Computed values

Task: estimate the GFN1-xTB (tight binding) result for ordered MoS1.5Se0.5 (Pmn2_1) (+1.5% isotropic strain within the (010) plane) (remark: doubtful: it relaxed to a cell whose proportions differ from the given one's by over 8%).
Answer: volume 19.0 Å^3/atom